Simulation summary

| crystal | space group | method | result |
|---|---|---|---|
| VCr2Mn3 | No. 123 | DFT (r2SCAN) | volume 13.9 Å³ per atom |
| Rb2NaLiTe2 | No. 72 | r2SCAN+rVV10 | CBM effective mass 0.26 m0 |
| C12H10Cu3I3N6 | No. 2 | r2SCAN+rVV10 | theoretical min. direct gap 1.66 eV; theoretical energy gap including spin-orbit interaction 1.59 eV |
| CsCOF3 | No. 14 | r2SCAN shifted to the HSE06 gap | photon energy hν at the 1 per micron onset of direct absorption 8.16 eV; theoretical absorption threshold measured from the band-gap energy 0.15 eV; photon energy hν at the 10 per micron onset of direct absorption 9.52 eV; direct-transition absorption coefficient α(589 nm) 0.00 per μm; ideal solar cell efficiency for a 0.5 μm thick absorber with direct absorption only 0.0 % |
| Y2CuO4 | No. 139 | DFT (r2SCAN) | volume 12.3 Å³ per atom |
| NiRhIn2 | No. 123 | DFT (r2SCAN) | Bader volume averaged over Ni sites 14.1 Å³; Bader volume averaged over Rh sites 17.9 Å³; Bader volume averaged over In sites 15.8 Å³ |
| PdUSe3 | No. 62 | DFT (r2SCAN) | absorption cross section per unit volume of a small sphere in water from 400 to 700 nm 14 μm²/μm³; absorption cross section per unit volume of a small sphere in water from 700 to 1350 nm 3.9 μm²/μm³ |
| ScFeRuP2 | No. 119 | DFT (r2SCAN) | volume 13.7 Å³ per atom |
| Ba4AgCuO6 | Cmcm | r2SCAN shifted to the HSE06 gap | theoretical absorption threshold measured from the band-gap energy 0.14 eV; photon energy hν at the 10 per micron onset of direct absorption 2.50 eV; direct-transition absorption coefficient α(589 nm) 0.00 per μm; ideal solar cell efficiency for a 0.5 μm thick absorber with direct absorption only 13.0 % |
| Ca3Be2(HPO4)2(PO4)2·4H2O | No. 14 | DFT (r2SCAN) | energy separation between the two highest valence bands 0.00 eV |
| Ba9Pb3N2 | P-3m1 | DFT (r2SCAN) | perceptual lightness L* 74; a* 3; CIELAB b* (+ yellow, − blue) 5; C*_ab 6 |
| Na2BaNpF8 | No. 119 | DFT (r2SCAN) | theoretical min. direct gap 1.78 eV; theoretical energy gap including spin-orbit interaction 1.54 eV |
| LaCr2P2 | No. 139 | DFT (r2SCAN) | perceptual lightness L* 74; a* -3; CIELAB b* (+ yellow, − blue) 7; C*_ab 8 |
| Ti2NiCu | P4/mmm | DFT (r2SCAN) | Ni quadrupolar coupling constant C_Q (absolute value) 3.61 MHz; highest Ni NQR frequency 1.81 MHz; copper electric field gradient (V_zz) 1.66 ×10²¹ V/m²; Cu-site field-gradient asymmetry parameter 0.00; Cu quadrupolar coupling constant C_Q (absolute value) 8.81 MHz; highest Cu NQR frequency 4.40 MHz |
| Ti2Ru3As2 | No. 160 | DFT (r2SCAN) | bulk elastic modulus 208 GPa |
| MgFeSn2O6 | P1 | r2SCAN+U | net magnetization 0.00 μ_B/atom |
| ZrTaCr | Imma | DFT (r2SCAN) | g(E_F) 1.06 per eV per atom |
| CaRhTeO6 | No. 149 | DFT (r2SCAN) | tellurium electric field gradient (V_zz) 9.40 ×10²¹ V/m²; Te-site field-gradient asymmetry parameter 0.17; oxygen electric field gradient (V_zz) -12.0 ×10²¹ V/m²; O-site field-gradient asymmetry parameter 0.66; O quadrupolar coupling constant C_Q (absolute value) 7.45 MHz; highest O NQR frequency 2.08 MHz |
| K2HfWO6 | No. 225 | DFT (r2SCAN) | ΔE_f -2.79 eV per atom |
| Ti2NbRh | P4/mmm | DFT (r2SCAN) | g(E_F) 1.02 per eV per atom |
| C2H5KN3O4PS | No. 2 | r2SCAN+rVV10 | S 3p orbital occupancy per atom 4.7; barycentre of the filled part of the S 3p band referenced to the valence band edge E_v -0.95 eV |
| LuNi | Pnma | DFT (r2SCAN) | Ni quadrupolar coupling constant C_Q (absolute value) 11.3 MHz; highest Ni NQR frequency 6.12 MHz |
| YMnInS3 | No. 63 | DFT (r2SCAN) | CBM effective mass 3.50 m0 |
| ScSbO4 | C2/c | DFT (r2SCAN) | ΔE_f -2.49 eV per atom |
| cubic antiperovskite Ba3AsN | - | r2SCAN+rVV10 | energy above hull (E_hull) 84 meV/atom; E_coh per atom 3.89 eV per atom; crystal density 5.33 g/cm^3 |
| SrCoZr2N4 | No. 63 | DFT (r2SCAN) | net magnetization 0.00 μ_B/atom |
| UTiCl6 | No. 12 | r2SCAN+U+rVV10 | titanium electric field gradient (V_zz) -4.86 ×10²¹ V/m²; Ti-site field-gradient asymmetry parameter 0.44; Ti quadrupolar coupling constant C_Q (absolute value) 29.0 MHz; highest Ti NQR frequency 6.10 MHz |
| Ca3Dy2UN6 | No. 12 | DFT (r2SCAN) | Bader partial charge averaged over Ca sites 1.45 e; Bader partial charge averaged over Dy sites 1.91 e; Bader partial charge averaged over U sites 2.44 e; Bader partial charge averaged over N sites -1.77 e |
| Sr2CuF6 | No. 139 | DFT (r2SCAN) | shortest Cu–F bond length 1.85 Å; shortest Sr–F bond length 2.46 Å |
| Ba2Pd6GaSb | No. 166 | DFT (r2SCAN) | imaginary part of the interband dielectric function at 3 eV 9.0; imaginary part of the interband dielectric function at 5 eV 4.5 |
| Nb5W5Mo2 | No. 12 | DFT (r2SCAN) | energy width ΔE of the hyperbolic window 0.00 eV; ⟨ε_2^inter⟩ (800–2500 nm) 38 |
| Cs4Pr6OsI13 | No. 12 | r2SCAN+rVV10 | 46 component of the elastic stiffness tensor in Voigt notation 0.9 GPa |